Computed values

Formula & Space group & System & experiment & Functional & Calculated electronic band gap [eV] \\
\hline
ordered Na$_{0.5}$Li$_{0.5}$NbO$_{3}$ & R3 & - & - & GW (G0W0 from PBEsol) & 5.92 \\
KNaSe & F-43m & - & - & SCAN & 2.55 \\
CdO$_{6}$Se$_{2}$Tl$_{2}$ & R$\bar{3}$m & at the lattice parameters of K$_{2}$CdSe$_{2}$O$_{6}$ & - & PBE0@PBE & 4.70 \\
Ge$_{3}$SiSn$_{2}$ & Cm & uniaxial [010] strain of +1.5% & - & GGA-PBEsol & 0.00 \\
STaTe & P$\bar{6}$m2 & - & - & HSEsol & 0.00 \\
Be$_{4}$O$_{7}$Te & F$\bar{4}$3m & external pressure of 6 GPa & - & PBE0@PBE & 4.27 \\
YAlGe & Cmcm & - & - & GGA-PBEsol & 0.00 \\
Al3P2As & P3m1 & on the lattice of Ga3P2As & - & GGA-PBEsol & 1.18 \\
GaAl4P4As & R3m & at 6 GPa & - & GGA-PBEsol & 1.12 \\
copper aluminum disulfide & I$\bar{4}$2d & at the lattice parameters of CuAlSe$_{2}$ & unstrained CuAlS2 (chalcopyrite, I-42d): band gap 3.49 eV (300 K, direct, electroreflectance) & HSE & 2.36 \\
InBN2 & P3m1 & at 6 GPa & - & GGA-PBE & 0.80 \\
indium monosulfide & - & two-dimensional crystal, uniaxial strain ε$_{yy}$ = -0.75%, y in-plane and ⊥ shortest lattice vector & - & GGA-PBE & 2.05 \\
4H-zinc sulfide & - & +1.5% biaxial strain parallel to (0001), zero out-of-plane strain & unstrained ZnS (4H, P63mc): band gap 3.85 eV & r2SCANh & 3.38 \\
LiNiS$_{2}$Se$_{2}$ & P2/m & - & - & r²SCAN & 0.00 \\
titanium orthosilicate & F$\bar{4}$3m & external pressure of 5 GPa & - & PBE+SOC & 4.27 \\
AsBeNa & F$\bar{4}$3m & - & - & GW (G0W0 from PBEsol) & 2.35 \\